Calculated properties

Compound; System; Method; Remark; Thermodynamic energy threshold E_thr at 0 K [eV]
gas-phase dissociative ionization e⁻ + AlMe3(PH3) → AlMe2(PH3)⁺ + CH3 + 2 e⁻; -; PBE0-D3(BJ)//ωB97X-D3(BJ); not checked against measurements; 8.67
gas-phase ion-pair formation e⁻ + RhCp(thf) → Rh(thf)⁺ + Cp⁻ + e⁻; thf: tetrahydrofuran; PBE0-D3(BJ)//ωB97X-D3(BJ); not checked against measurements; 7.48
the gas-phase dissociative electron attachment e⁻ + SiMe3(CH2Ph) → SiMe2(CH2Ph) + CH3⁻; -; ωB97M-V//ωB97X-D3(BJ); not checked against measurements; 3.97
gas-phase EI fragmentation FeO₂ + e⁻ → [FeO]⁺ + O + 2e⁻; -; PBE0-D3(BJ)//ωB97X-D3(BJ); "not checked against measurements; a ground state's spin is unsure"; 12.38
the gas-phase dissociative ionization e⁻ + TeMe(SMe) → TeMe⁺ + SMe + 2 e⁻; -; B2GP-PLYP-D3(BJ)//ωB97X-D3(BJ); not checked against measurements; 10.41
polar dissociation of an isolated AlCl(SH) molecule to Al(SH)⁺ and Cl⁻ by electron impact; -; B2GP-PLYP-D3(BJ)//ωB97X-D3(BJ); not checked against measurements; 8.25
reaction MnH(CO)(g) + e⁻ → MnH⁻(g) + CO⁺(g) + e⁻; -; ωB97M-V//ωB97X-D3(BJ); not checked against measurements; 13.99
gas-phase dissociative ionization e⁻ + AlBr3(OMe2) → AlBr3⁺ + Me2O + 2 e⁻; -; PBE0-D3(BJ)//ωB97X-D3(BJ); not checked against measurements; 11.56
the gas-phase dissociative electron attachment e⁻ + InF2I → InFI + F⁻; -; B2GP-PLYP-D3(BJ)//ωB97X-D3(BJ); not checked against measurements; 0.99
the gas-phase ion-pair formation e⁻ + InH(NEtMe) → In(NEtMe)⁺ + H⁻ + e⁻; -; r2SCAN-D4//ωB97X-D3(BJ); not checked against measurements; 7.22
the gas-phase dissociative ionization e⁻ + SiCl2(OtBu) → SiCl(OtBu) + Cl⁺ + 2 e⁻; -; B2GP-PLYP-D3(BJ)//ωB97X-D3(BJ); not checked against measurements; 15.62
polar dissociation of an isolated CF₂BrCF₂Br molecule to CF₂BrCFBr⁺ and F⁻ by electron impact; parent molecule: 1,2-dibromotetrafluoroethane; r2SCAN-D4//ωB97X-D3(BJ); not checked against measurements; 9.89
ion-pair process e⁻ + SiCl₂(NiPr₂)(g) → SiCl₂⁻(g) + NiPr₂⁺(g, rearranged) + e⁻; -; PBE0-D3(BJ)//ωB97X-D3(BJ); not checked against measurements; 6.11
gas-phase dissociative ionization e⁻ + SeMe(iPr) → Se(iPr)⁺ + CH3 + 2 e⁻; -; r2SCAN-D4//ωB97X-D3(BJ); not checked against measurements; 10.92
gas-phase dissociative ionization e⁻ + AlCl2(hfac) → AlCl2 + hfac⁺ (rearranged) + 2 e⁻; hfac: hexafluoroacetylacetonato; ωB97M-V//ωB97X-D3(BJ); not checked against measurements; 15.93
the gas-phase dissociative ionization e⁻ + IrOBr4 → IrOBr3 + Br⁺ + 2 e⁻; -; PBE0-D3(BJ)//ωB97X-D3(BJ); not checked against measurements; 12.80
electron-impact ion-pair formation from gas-phase CH₂SH yielding CH₂⁺ and SH⁻; parent molecule: sulfanylmethyl radical; PBE0-D3(BJ)//ωB97X-D3(BJ); not checked against measurements; 12.16
the gas-phase dissociative ionization e⁻ + Cu(NH2)(acac) → Cu(NH2) + acac⁺ (rearranged) + 2 e⁻; acac: acetylacetonato; ωB97M-V//ωB97X-D3(BJ); not checked against measurements; 11.47
gas-phase dissociative electron attachment e⁻ + AsCl2(SMe) → AsCl(SMe) + Cl⁻; -; ωB97M-V//ωB97X-D3(BJ); not checked against measurements; -0.39
gas-phase dissociative electron attachment e⁻ + SnMe3(NSi2H6) → SnMe3 + NSi2H6⁻; -; PBE0-D3(BJ)//ωB97X-D3(BJ); not checked against measurements; 0.78
the gas-phase dissociative ionization e⁻ + Mo(NtBu)Br → MoBr⁺ + NtBu + 2 e⁻; -; ωB97M-V//ωB97X-D3(BJ); not checked against measurements; 12.39
gas-phase dissociative ionization e⁻ + Hf(NMe2)2(OMe) → Hf(NMe2)2⁺ + OCH3 + 2 e⁻; -; B2GP-PLYP-D3(BJ)//ωB97X-D3(BJ); not checked against measurements; 10.72
gas-phase dissociative ionization e⁻ + VCl3(NHMe) → VCl2(NHMe)⁺ + Cl + 2 e⁻; -; r2SCAN-D4//ωB97X-D3(BJ); "not checked against measurements; the double hybrid and the other functionals disagree"; 11.58
gas-phase dissociative ionization e⁻ + InMe(OtBu) → In(OtBu) + CH3⁺ + 2 e⁻; -; r2SCAN-D4//ωB97X-D3(BJ); not checked against measurements; 10.81